With DFT-PBEsol, we obtain for the Ti₈CN₄(2 0 1) surface in #115 a surface energy of 2.4 J/m².
Calculations on the (20-3) surface of Ge3AsTe6 in P21/m with r²SCAN+D4 yield a surface energy of 0.2 J/m².